## low-density a-InGaZnO4 model with ρ = 4.75 g·cm⁻³, O atom (of those within 4 Å) whose 1s level changes most at an O vacancy (charge +2)
LAK with a full core hole on r²SCAN geometries results
remark: such values missed their lab check; a learned potential made the glass; some sites include a lasting rearrangement of the glass
⟨ΔE_centroid⟩ (O K-edge XAS, same atom with defect minus without, mean over 15 sites): -0.10 eV
O K-edge absorption centroid shift relative to the same atom without the defect, minimum over 15 sites: -0.38 eV
shift in the centre of gravity of the O K-edge absorption with respect to the same atom in the absence of the defect, maximum across 15 sites: 0.24 eV
1σ scatter of the O K-edge XAS center-of-gravity shift over 15 sites: 0.18 eV